Simulation summary

According to r²SCAN+D3(BJ), SnS2 (Ibam) has a ρ_calc of 3.470 g/cm3, an average nearest-neighbor distance ⟨d_NN⟩ of 2.417 Å, a unit-cell edge length a of 6.281 Å, a b of 8.645 Å, a c of 6.446 Å and a mean Sn-site bond distance (CN = 4) of 2.417 Å. In experiments on SnS2 (hexagonal, P-3m1), the density is 4.5 g/cm³.

At the r²SCAN level, Ta5Cu (C2/m) shows a ρ_calc of 15.67 g/cm3, an average nearest-neighbor distance ⟨d_NN⟩ of 2.782 Å, a unit-cell edge length a of 10.25 Å, a b of 3.401 Å, a c of 6.190 Å and a conventional unit cell angle β of 108.0 °.

At the r²SCAN level, Ba2SbNbO6 (C2/m) shows a ρ_calc of 6.337 g/cm3, an average nearest-neighbor distance ⟨d_NN⟩ of 2.172 Å, a unit-cell edge length a of 10.38 Å, a b of 5.989 Å, a c of 6.048 Å and a conventional unit cell angle β of 125.4 °.

At the GGA-PBEsol level, CaYIr4 (F-43m) (+1% biaxial strain in the (001) plane) shows a ρ_calc of 14.08 g/cm3, an average nearest-neighbor distance ⟨d_NN⟩ of 2.790 Å, a shortest Ca nearest-neighbour distance of 3.080 Å, a longest Ca–neighbour distance in the first coordination sphere of 3.252 Å and a (001) out-of-plane strain of -1.101 %.

According to r²SCAN, LiBa2NTe (P4/mmm) has a ρ_calc of 5.081 g/cm3, an average nearest-neighbor distance ⟨d_NN⟩ of 2.708 Å, a unit-cell edge length a of 5.651 Å, a c of 4.331 Å and a mean Ba-site bond distance (CN = 2) of 2.825 Å.

At the HSE level, Rb3CO3F (P63/m) shows a ρ_calc of 3.591 g/cm3, an average nearest-neighbor distance ⟨d_NN⟩ of 2.007 Å, a unit-cell edge length a of 7.648 Å, a c of 6.123 Å and a mean interatomic distance between rubidium and its 8 nearest neighbouring atoms of 3.021 Å.

According to r²SCAN+rVV10, NaSnI3 (Cmc21) has a ρ_calc of 4.477 g/cm3, an average nearest-neighbor distance ⟨d_NN⟩ of 3.070 Å, a unit-cell edge length a of 4.495 Å, a b of 22.24 Å, a c of 7.752 Å and an average I-site bond length (first coordination sphere) of 3.215 Å.

At the r²SCAN level, SrSc2TiO6 (P-3m1) shows a ρ_calc of 4.082 g/cm3, an average nearest-neighbor distance ⟨d_NN⟩ of 2.066 Å, a unit-cell edge length a of 3.569 Å, a c of 11.85 Å and a mean Ti-site bond distance (CN = 8) of 2.142 Å.

According to r²SCAN, RaSnO3 (Pm-3m) has a ρ_calc of 8.926 g/cm3, an average nearest-neighbor distance ⟨d_NN⟩ of 2.263 Å, a unit-cell edge length a of 4.181 Å and a mean Sn-site bond distance (CN = 6) of 2.090 Å.

According to r²SCAN, ScW2B6 (P6/mmm) has a ρ_calc of 9.883 g/cm3, an average nearest-neighbor distance ⟨d_NN⟩ of 1.978 Å, a unit-cell edge length a of 5.312 Å, a c of 3.283 Å and a mean W-site bond distance (CN = 12) of 2.412 Å.

According to HSE, Pb3ZnSTeSe2 (Amm2) has a ρ_calc of 6.896 g/cm3, an average nearest-neighbor distance ⟨d_NN⟩ of 2.686 Å, a unit-cell edge length a of 4.342 Å, a b of 11.63 Å, a c of 9.580 Å and a mean nearest-neighbor distance d_NN(Te) of 2.673 Å.

At the r²SCAN+rVV10 level, CrGa2Te4 (P-3m1) shows a ρ_calc of 5.644 g/cm3, an average nearest-neighbor distance ⟨d_NN⟩ of 2.654 Å, a unit-cell edge length a of 4.145 Å, a c of 13.87 Å and an average Te-site bond length (first coordination sphere) of 2.717 Å.

According to r²SCAN, LaPt5P (P4/mmm) has a ρ_calc of 15.71 g/cm3, an average nearest-neighbor distance ⟨d_NN⟩ of 2.589 Å, a unit-cell edge length a of 4.070 Å, a c of 7.306 Å and an average Pt-site bond length (first coordination sphere) of 2.881 Å.

At the r²SCAN+D3(BJ) level, SiGe3S4Se4 (P1) shows a ρ_calc of 3.682 g/cm3, an average nearest-neighbor distance ⟨d_NN⟩ of 2.237 Å, a unit-cell edge length a of 6.297 Å, a b of 6.695 Å, a c of 7.775 Å and a mean interatomic distance between silicon and its 4 nearest neighbouring atoms of 2.209 Å.

At the HSE level, Tl3ClBr2 (P-3m1) shows a ρ_calc of 6.013 g/cm3, an average nearest-neighbor distance ⟨d_NN⟩ of 3.323 Å, a unit-cell edge length a of 4.721 Å, a c of 11.56 Å and a mean Tl-site bond distance (CN = 6) of 3.339 Å.

At the r²SCAN+D3(BJ) level, Te4As3PSe2 (Cm) shows a ρ_calc of 5.884 g/cm3, an average nearest-neighbor distance ⟨d_NN⟩ of 2.696 Å, a unit-cell edge length a of 19.75 Å, a b of 3.912 Å, a c of 6.797 Å and a conventional unit cell angle β of 96.70 °.

According to HSE, RbAgTe (P4/nmm) has a ρ_calc of 5.323 g/cm3, an average nearest-neighbor distance ⟨d_NN⟩ of 3.191 Å, a unit-cell edge length a of 4.941 Å, a c of 8.203 Å and a mean Rb-site bond distance (CN = 9) of 3.689 Å.

At the GGA-PBEsol level, antiperovskite Gd3AlC (-2.4% biaxial strain in the (001) plane) shows a ρ_calc of 7.608 g/cm3, an average nearest-neighbor distance ⟨d_NN⟩ of 2.592 Å, a shortest Gd nearest-neighbour distance of 2.378 Å, a longest Gd–neighbour distance in the first coordination sphere of 2.465 Å and a (001) out-of-plane strain of 1.163 %.

According to r²SCAN, LaHTe2 (P21/m) has a ρ_calc of 5.325 g/cm3, an average nearest-neighbor distance ⟨d_NN⟩ of 2.439 Å, a unit-cell edge length a of 6.338 Å, a b of 4.866 Å, a c of 8.473 Å and a conventional unit cell angle β of 109.4 °.

At the r²SCAN level, MoCoRh5Ga (Pmmm) shows a ρ_calc of 11.41 g/cm3, an average nearest-neighbor distance ⟨d_NN⟩ of 2.644 Å, a unit-cell edge length a of 3.728 Å, a b of 5.331 Å, a c of 5.414 Å and a mean interatomic distance between rhodium and its 12 nearest neighbouring atoms of 2.673 Å.

At the HSE level, Al4TiGeO10 (Amm2) shows a ρ_calc of 4.048 g/cm3, an average nearest-neighbor distance ⟨d_NN⟩ of 1.835 Å, a unit-cell edge length a of 9.547 Å, a b of 3.576 Å, a c of 9.333 Å and a mean Ge-site bond distance (CN = 6) of 1.906 Å.

According to r²SCAN, V3Au2 (I4/mmm) has a ρ_calc of 12.23 g/cm3, an average nearest-neighbor distance ⟨d_NN⟩ of 2.617 Å, a unit-cell edge length a of 3.076 Å, a c of 15.69 Å and a mean V-site bond distance (CN = 14) of 2.807 Å.

According to GGA-PBEsol, RbCu4S3 (P4/mmm) has a ρ_calc of 5.222 g/cm3, an average nearest-neighbor distance ⟨d_NN⟩ of 2.435 Å, a unit-cell edge length a of 3.850 Å, a c of 9.353 Å and a mean Rb-site bond distance (CN = 20) of 3.626 Å. As measured, it has a density of 4.975 g/cm³ (tetragonal, X-ray density) and a = 3.928, c = 9.43 Å (KCu4S3 type, single crystal, X-ray diffraction).

At the GGA-PBEsol level, SmIrPt (Imma) shows a ρ_calc of 16.33 g/cm3, an average nearest-neighbor distance ⟨d_NN⟩ of 2.831 Å, a unit-cell edge length a of 5.355 Å, a b of 5.358 Å, a c of 7.623 Å and a mean Sm-site bond distance (CN = 16) of 3.182 Å.